{"compound": "amorphous SiO2 surface with 4.1 OH groups per nm²", "system": "band of the O-H stretch of weakly hydrogen-bonded OH bonded to Si (one mode per cell) at the reacting site after the step O-H* + SiMe3Cl → O-SiMe2Cl* + CH4, cell area 1.5 nm²", "method": "r²SCAN+rVV10", "remark": "one small patch, and a learned potential made the glass; the product may have lower forms", "mean bond distance of the stretching bonds [angstrom]": 0.972, "Cartesian interatomic force constant along the bond [eV/Å²]": 44.1, "H···Cl hydrogen-bond length [angstrom]": 2.22}